Hf-site In (In_Hf) in HfO₆RaSnSr (F4̄3m) (1 in 4) was studied in r2SCAN (remark: doubtful), where its M_tot per cell equals 0.324 μ_B and its max. atomic spin moment m_s equals 0.027 μ_B. The (100) surface of ScHf2Si2 (P4/mbm) (14.0 Å film) was studied in HSE03+SOC, where its work function equals 3.7 eV. Within HSEsol, the (11-20) surface of In2AlNAs2 (P3m1) (5.9 Å film) is found to have an electron affinity of 4.4 eV. C₂InSnTa₄ (Amm2) was studied in r2SCAN+rVV10, where its N(E) within ~0.4 eV of E_F equals 0.433 states/eV per atom. Within TM, a sheet of Hf3ZrTiSe9Cl (middle pair) is found to have a N(E) within ~0.4 eV of E_F of 0.353 states/eV per atom. Ca₃In₃Pt₂ (101̄0) (P6̄2m) (12.7 Å film) was studied in PBEsol, where its work function equals 3.0 eV. Within HSE06, MoNbW₂ (Imm2) is found to have a computed energy gap of 0.0 eV. AgPd₄Sn (C2/m) was studied in PBEsol, where its K_0 equals 171 GPa.